DFT results

Formula & Symmetry & Case & Method & Result \\
\hline
MgCuAl & Pnma & wavelength: 633, thickness: 10 & r²SCAN & metric chroma (C*) 2; flat-surface solar absorptance 25 %; daylight transmittance at a film thickness of 10 nm 16 %; width of the hyperbolic energy window 0.00 eV; polarization contrast in reflectance at 633 nm 12 points; average 400–700 nm optical absorption per particle volume for a small spherical nanoparticle in water 11.0 μm² per μm³ \\
Na2CdS2 & P-3m1 & - & r²SCAN & ΔH$_{f}$ -1.0 eV per atom \\
AgLi$_{2}$Na$_{2}$Cl$_{5}$ & Immm & - & r2SCAN+rVV10 & ΔH$_{f}$ -1.8 eV per atom \\
LiNbO3-type lithium metatantalate & - & - & GGA-PBEsol & total magnetic moment per atom 0.0 μB/atom \\
caesium peroxide & Immm & - & r2SCAN+rVV10 & electron DOS mass 0.93 m0; electron effective mass in the lightest direction 0.55 m0; electron effective mass in the heaviest direction 0.70 m0; energy separation to the next conduction band at the CBM 1.13 eV; m*$_{DOS}$,h 1.73 m0; smallest principal effective mass of holes 1.32 m0 \\
arsenic(II) sulfide & C2/c & - & r2SCAN+D4 & calculated minimum direct energy gap 2.09 eV \\
Tl$_{4}$Pt$_{3}$ & R$\bar{3}$m & - & r²SCAN & calculated density 14.42 g/cm3; E$_{compound}$ − E$_{competing}$ phases 47 meV per atom; cohesive energy 3.74 eV per atom; density of states at the Fermi energy 0.38 per eV per atom \\
Ir$_{2}$HfSc & Fm$\bar{3}$m & - & r²SCAN & ΔH$_{f}$ -1.0 eV per atom \\
cadmium selenogallate & R$\bar{3}$m & - & r2SCAN+D4 & total magnetic moment per atom 0.0 μB/atom \\
TaNiH & Cmc21 & - & r²SCAN & total magnetic moment per atom 0.0 μB/atom \\
MoTa & P4/nmm & - & phonons alone in PBEsol, at 300 K & 300 K mean free path of conduction electrons 13.0 nm \\
RbSe & P63/m & - & r²SCAN & volume 38 A^3/atom \\